Calculated properties

DFT-r2SCAN run on Na2PbNpO6 in P21/c, 237Np nuclear gamma resonance (NGR) spectrum finished: isomer shift (IS) at the Np site relative to NpAl2 = -62 mm/s
DFT-r2SCAN run on CsRbNpCl6 in P-31c, 237Np nuclear gamma resonance (NGR) spectrum finished: isomer shift (IS) at the Np site relative to NpAl2 = -5 mm/s